First-principles data

With harmonic transition-state theory on r2SCAN+rVV10//rev-vdW-DF2, we obtain for the reaction Ru(cyclo[CH2CHCHCHCHCH])* → Ru* + cyclo[CH2CHCHCHCHCH]* on Ru(0001) precovered with 9.8 O per nm² (periodic surface cell of 1.02 square nanometres) (remark: the same calculation in rev-vdW-DF2 missed its lab check on clean surfaces' barriers; the barrier may be too high, as the path starts above the reactants' lowest state; the layer rearranges into a higher form than its reference, and a lower one may exist; DFT didn't follow the whole path) a log10 kf(200 °C) in s⁻¹ of -17.5, a log10 kf(300 °C) in s⁻¹ of -12.4 and a log10 kf(400 °C) in s⁻¹ of -8.9.
Calculations on the reaction cyclo[CH2CHCHCHCHCH]* → C6H6* + H* on Si-terminated C49-TiSi2(021) (axes a < c < b) with harmonic transition-state theory on optB88-vdW//rev-vdW-DF2 (remark: the same calculation in rev-vdW-DF2 missed its lab check on barriers; the surface itself rearranges) yield a log10 kf(200 °C) in s⁻¹ of 5.7, a log10 kf(300 °C) in s⁻¹ of 7.3 and a log10 kf(400 °C) in s⁻¹ of 8.4.
With harmonic transition-state theory on r2SCAN+rVV10//rev-vdW-DF2, we obtain for the surface reaction MoO₂F_ads → MoO₂_ads + F_ads on Mo(110) with 16.9 × 10¹⁴ cm⁻² of preadsorbed Si (periodic surface cell of 1.12 square nanometres) (remark: the same calculation in rev-vdW-DF2 missed its lab check on clean surfaces' barriers; the surface itself rearranges; the layer rearranges into a higher form than its reference, and a lower one may exist; an adsorbed state may be short-lived; the barrier may be too high, as the path starts above the reactants' lowest state) a log10 kf(200 °C) in s⁻¹ of 3.8, a log10 kf(300 °C) in s⁻¹ of 5.4 and a log10 kf(400 °C) in s⁻¹ of 6.6.
With harmonic transition-state theory on RPBE//rev-vdW-DF2, we obtain for the reaction Ir(CH2CHCCH2)* → Ir* + CH2CHCCH2* on Ir(211) (remark: the saddle is mainly another motion than the bond's breaking) a log10 kf(200 °C) in s⁻¹ of 2.1, a log10 kf(300 °C) in s⁻¹ of 4.1, a log10 kf(400 °C) in s⁻¹ of 5.5 and a log10(k_rev/s⁻¹) at 300 °C, per site at unit coverages of 4.6.
With harmonic transition-state theory on r2SCAN+rVV10//rev-vdW-DF2, we obtain for the reaction CCHCHCCHC* → CCHCHC* + CHC* on Ni(111) (remark: the same calculation in rev-vdW-DF2 missed its lab check on barriers; the barrier may be too low, as DFT didn't follow the whole path) a log10 kf(200 °C) in s⁻¹ of 2.7, a log10 kf(300 °C) in s⁻¹ of 4.5, a log10 kf(400 °C) in s⁻¹ of 5.8 and a log10(k_rev/s⁻¹) at 300 °C, per site at unit coverages of 4.4.
Calculations on the surface reaction CH₃NH(a) → CH₂NH(a) + H(a) on the N termination of ε-TaN(10-11) with harmonic transition-state theory on rev-vdW-DF2 (remark: this method missed its lab check on barriers) yield a log10 kf(200 °C) in s⁻¹ of 3.6, a log10 kf(300 °C) in s⁻¹ of 5.2, a log10 kf(400 °C) in s⁻¹ of 6.2 and a log10(k_rev/s⁻¹) at 300 °C, per site at unit coverages of -2.7.
With harmonic transition-state theory on r2SCAN+rVV10//rev-vdW-DF2, we obtain for F atom transfer from adsorbed PF₃ to the Si-terminated NiSi₂(111) surface, leaving PF₂* (remark: the same calculation in rev-vdW-DF2 missed its lab check on barriers) a log10 kf(200 °C) in s⁻¹ of 3.9, a log10 kf(300 °C) in s⁻¹ of 5.4, a log10 kf(400 °C) in s⁻¹ of 6.5, a log10(k_rev/s⁻¹) at 300 °C, per site at unit coverages of -4.0 and a log10 of the fraction of gas-phase collisions with the surface that lead to reaction at 300 °C of -7.5.
With harmonic transition-state theory on RPBE//rev-vdW-DF2, we obtain for *AlCl₃ → *AlCl₂ + *Cl over Rh(111) a log10 kf(200 °C) in s⁻¹ of 10.9, a log10 kf(300 °C) in s⁻¹ of 11.2, a log10 kf(400 °C) in s⁻¹ of 11.4, a log10(k_rev/s⁻¹) at 300 °C, per site at unit coverages of 10.0 and a log10 of the fraction of gas-phase collisions with the surface that lead to reaction at 300 °C of 0.0.
With harmonic transition-state theory on rev-vdW-DF2, we obtain for the reaction CH3NH* → CH2NH* + H* on Si-terminated Mo3Si(110) (remark: this method missed its lab check on barriers) a log10 kf(200 °C) in s⁻¹ of 2.6, a log10 kf(300 °C) in s⁻¹ of 4.4, a log10 kf(400 °C) in s⁻¹ of 5.6 and a log10(k_rev/s⁻¹) at 300 °C, per site at unit coverages of 9.7.
Calculations on the reaction Ti(N(CH3)2)2Cl2* → Ti(CH3NCH2)(N(CH3)2)Cl2* + H* on N/Ti-terminated TiN(100) with harmonic transition-state theory on RPBE//rev-vdW-DF2 (remark: the barrier may be too low, as DFT didn't follow the whole path) yield a log10 kf(200 °C) in s⁻¹ of 1.2, a log10 kf(300 °C) in s⁻¹ of 3.4, a log10 kf(400 °C) in s⁻¹ of 5.0, a log10(k_rev/s⁻¹) at 300 °C, per site at unit coverages of 7.9 and a log10 of the fraction of gas-phase collisions with the surface that lead to reaction at 300 °C of -14.0.
With harmonic transition-state theory on RPBE//rev-vdW-DF2, we obtain for the elementary step Al(CH₃)₃Cl* + Rh(PF₃)₂* → Rh(CH₃)(PF₃)₂* + Al(CH₃)₂Cl* on Al/Rh-terminated RhAl(110) (remark: a pose with a barely broken bond is lower; only an estimate, as no saddle converged; further bonds break past the saddle) a log10 of the forward rate constant in s⁻¹ at 200 °C, per site at unit coverages of -3.0, a log10 of the forward rate constant in s⁻¹ at 300 °C, per site at unit coverages of -0.2 and a log10 of the forward rate constant in s⁻¹ at 400 °C, per site at unit coverages of 1.8.
Calculations on the reaction MoI4* + SiH3* → MoI3* + SiH3I* on Si-terminated hexagonal MoSi2(10-11) with harmonic transition-state theory on rev-vdW-DF2 (remark: this method missed its lab check on barriers; the surface itself rearranges; close to its periodic image, so may depend on the cell's size; only an estimate, as no saddle converged; further bonds break past the saddle) yield a log10 of the forward rate constant in s⁻¹ at 200 °C, per site at unit coverages of -1.3, a log10 of the forward rate constant in s⁻¹ at 300 °C, per site at unit coverages of 1.2, a log10 of the forward rate constant in s⁻¹ at 400 °C, per site at unit coverages of 2.9 and a log10(k_rev/s⁻¹) at 300 °C, per site at unit coverages of 5.9.
With harmonic transition-state theory on optB88-vdW//rev-vdW-DF2, we obtain for the reaction Ir(CH2CHCH2)* → Ir(CH2CHCH)* + H* on Al/Ir-terminated IrAl(110) (remark: the same calculation in rev-vdW-DF2 missed its lab check on barriers) a log10 kf(200 °C) in s⁻¹ of 4.3, a log10 kf(300 °C) in s⁻¹ of 5.8, a log10 kf(400 °C) in s⁻¹ of 6.8 and a log10(k_rev/s⁻¹) at 300 °C, per site at unit coverages of 4.9.
With harmonic transition-state theory on optB88-vdW//rev-vdW-DF2, we obtain for the splitting of SiClOCH₃* into CH₃O* and SiCl* on the NbSi₂(10-12) surface with silicon as the outermost layer (remark: the same calculation in rev-vdW-DF2 missed its lab check on barriers; the barrier may be too low, as DFT didn't follow the whole path) a log10 kf(200 °C) in s⁻¹ of 10.6, a log10 kf(300 °C) in s⁻¹ of 10.9, a log10 kf(400 °C) in s⁻¹ of 11.2 and a log10(k_rev/s⁻¹) at 300 °C, per site at unit coverages of 6.2.
Calculations on N atom transfer from adsorbed CH₃N to the Si-terminated Mo₅Si₃(110) surface, leaving CH₃* with harmonic transition-state theory on RPBE//rev-vdW-DF2 yield a log10 kf(200 °C) in s⁻¹ of -10.0, a log10 kf(300 °C) in s⁻¹ of -5.9, a log10 kf(400 °C) in s⁻¹ of -3.0 and a log10(k_rev/s⁻¹) at 300 °C, per site at unit coverages of -4.9.
With harmonic transition-state theory on rev-vdW-DF2, we obtain for the elementary step *SiH₃N(C(CH₃)(NCH₃))(CH₃) → *SiH₂N(C(CH₃)(NCH₃))(CH₃) + *H over CoSi₂(111) (Si-terminated) (remark: this method missed its lab check on barriers; the saddle is mainly another motion than the bond's breaking) a log10 kf(200 °C) in s⁻¹ of 7.8, a log10 kf(300 °C) in s⁻¹ of 8.5, a log10 kf(400 °C) in s⁻¹ of 9.1, a log10(k_rev/s⁻¹) at 300 °C, per site at unit coverages of -4.7 and a log10 of the fraction of gas-phase collisions with the surface that lead to reaction at 300 °C of -1.7.
With harmonic transition-state theory on RPBE//rev-vdW-DF2, we obtain for the reaction Si(CH3)(N(C(CH3)(NCH(CH3)2))(CH(CH3)2))* → SiN(C(CH3)(NCH(CH3)2))(CH(CH3)2)* + CH3* on Cu(111) a log10 kf(200 °C) in s⁻¹ of -0.5, a log10 kf(300 °C) in s⁻¹ of 1.8, a log10 kf(400 °C) in s⁻¹ of 3.4 and a log10(k_rev/s⁻¹) at 300 °C, per site at unit coverages of 6.5.
Calculations on CH₃CH* + O* → CH₂CH* + OH* on Pt(111) with harmonic transition-state theory on RPBE//rev-vdW-DF2 yield a log10 of the forward rate constant in s⁻¹ at 200 °C, per site at unit coverages of 1.8, a log10 of the forward rate constant in s⁻¹ at 300 °C, per site at unit coverages of 3.8, a log10 of the forward rate constant in s⁻¹ at 400 °C, per site at unit coverages of 5.2 and a log10(k_rev/s⁻¹) at 300 °C, per site at unit coverages of 2.9.
Calculations on Al(C₂H₅)₃F* + TaF₄* → Al(C₂H₅)₂F* + Ta(C₂H₅)F₄* on Al₃Ta(110) (Al termination) with harmonic transition-state theory on RPBE//rev-vdW-DF2 (remark: the saddle is only one stage's, and another may be higher; DFT didn't follow the whole path) yield a log10 of the forward rate constant in s⁻¹ at 200 °C, per site at unit coverages of 3.2, a log10 of the forward rate constant in s⁻¹ at 300 °C, per site at unit coverages of 4.8, a log10 of the forward rate constant in s⁻¹ at 400 °C, per site at unit coverages of 5.9 and a log10(k_rev/s⁻¹) at 300 °C, per site at unit coverages of 7.5.